Simulation summary

DFT-HSE06 gives trigonal As₂K₅Rb (P3m1, #156) a computed smallest direct gap of 0.720 eV.
DFT-HSE06 predicts that 4H-carborundum (101̄0) (H-terminated 8.0 Å slab) has a computed smallest direct gap of 3.815 eV. In the lab, bulk SiC (cubic, F-43m) shows a smallest direct gap of 6.0 eV (300 K).